Calculated properties

Formula	System	Theory	Remark	Result
a-La0.6Ta0.4O1.16N0.5 on top of 4H-SiC	-	r2SCAN with hybrid band edges	a learned potential made the glass	valence band discontinuity (barrier for holes) 1.071 eV
hexagonal AuSn(10-10)/tetragonal Cu2HgGeS4(001) interface	-	r2SCAN+rVV10	this method failed a lab check: work of separation	W_sep 0.61 J m-2
a-HfO2 with a largely disordered Pt3Lu overlayer	-	r2SCAN with HSE06 band edges	a learned potential made the glass; doubtful	hole injection barrier 3.347 eV
rhombohedral Bi2Te3(0001)/hexagonal ZnS(0001)A [4H polytype] interface	-	r2SCAN+rVV10	-	W_sep 0.24 J m-2; shortest nearest-neighbor distance across the interface 2.51 Å; interface dipole potential -0.15 eV
hexagonal BN(0001) contacted by orthorhombic V2C(010)	-	r2SCAN+rVV10 with HSE06 band edges	this method failed a lab check: a barrier's change between two metals on one substrate	electron injection barrier 2.43 eV; hole injection barrier 3.09 eV
YRh5/AlGaN2(10-10)	-	r2SCAN with HSE06 band edges	this method failed its lab check	electron injection barrier 1.94 eV; hole injection barrier 2.24 eV
I-42d CdSnP2(110) on P-4m2 AlGaAs2(100) [zincblende (110)]	-	r2SCAN+rVV10 with dielectric-dependent hybrid r2SCAN band edges	not checked against measurements	valence-band edge of the film above that of the substrate -0.03 eV; conduction-band edge of the film above that of the substrate -0.60 eV
interfacial In occupying the Ga site at the Au(001)/GaAs(001) contact	incorporated dose: 1.56x10^14 at/cm2	HSE06 hybrid DFT	an idealized interface; the same calculation in r2SCAN failed its lab check on Si and Ge	bulk-to-interface segregation energy ΔE_seg (GaAs bulk reference) -0.31 eV